Simulation summary

At the r2SCAN+rVV10, with faces that PET-OMat relaxed and DFT didn't level, Nb4Co5Sb5 (I-4) (face: (0 0 1)) shows a formation energy ΔE_f of a 5 nm nanocrystal, based on slabs optimized with a machine-learning force field alone of -0.150 eV/atom. At the r2SCAN, with faces that PET-OMat relaxed and DFT didn't level, Li3U3Sb4 (I-43d) (face: (1 0 0)) shows a formation energy ΔE_f of a 5 nm nanocrystal, based on slabs optimized with a machine-learning force field alone of -0.446 eV/atom.